Simulation summary

formula  symmetry  system  method  result  lab value
CeZr  R-3m, rhombohedral  +1% equibiaxial strain in (0001)  SevenNet-0 (machine-learned potential)  V/N 25.2 Å3/atom  -
GaGeScTe4  -  two-dimensional (2D) nanosheet  DFT-PBE  electronic DOS in a window of about ±0.2 eV centered on the Fermi energy 0.369 states/eV per atom  -
FeNi3Pt  I4mm, tetragonal  +1% equibiaxial strain in (001)  DFT-PBE  net magnetization 0.98 μ_B/atom  -
As2GaIn  P-4m2, tetragonal  with the lattice vectors of InGaP2  HSE06+D3(BJ)  calculated energy band gap 1.21 eV  Ga0.5In0.5As (alloy): band gap = 0.8 eV (polycrystal, 100 K, direct, n = 5e16 to 2.5e18 cm-3, photoconductivity)